Computed values

DFT (PBE) gives tetragonal Pb2ScTaO6 (P4/mmm, no. 123) (remark: doubtful: it includes the strain energy of another functional's geometry) a ΔEf of -2.29 eV per atom. DFT (PBE) gives monoclinic Hf6TaB7 (C2/m, no. 12) an average nearest-neighbor distance at the 6-coordinate B site of 2.399 Å. LAK predicts that orthorhombic SnGeSi2O8 (Cmm2, no. 35) has a volume per atom of 9.3 Å^3/atom. DFT (PBE) predicts that hexagonal AuNi2Sn (P-6m2, no. 187) has an electronic density of states near the Fermi level (within about 0.2 eV) of 0.524 states/eV per atom and an average Fermi velocity of 4.646 10⁵ m/s. DFT (PBEsol) gives cubic perovskite BaIrO3 a νH of 0.334, a polycrystalline longitudinal elastic wave velocity vl of 5.330 km/s, a transverse acoustic velocity vT in polycrystalline form of 2.661 km/s and an elastic-constant Debye temperature TD of 378.8 K. Measurements on BaIrO3 (3C) find a Debye temperature of 335 K (calorimetric, low-temperature specific heat). DFT (PBE) predicts that trigonal MgCdZnO3 (P3m1, no. 156) (uniaxial [1-100] strain of +1.5%) (remark: without LO-TO splitting) has a top zone-centre optical mode of 504 cm^-1. DFT (PBEsol) predicts that orthorhombic perovskite BaTiO3 (biaxially strained by +1.2% in the (001) plane) has a calculated minimum direct band gap of 2.553 eV. As measured, unstrained BaTiO3 (tetragonal, P4mm) has a smallest direct gap of 3.13 eV (single crystal, 298 K, from k^2 extrapolation, optical absorption edge). optB88-vdW predicts that monoclinic TiTaWN3 (Pm, no. 6) (at p = 4.5 GPa) has a volume per atom of 10.2 Å^3/atom.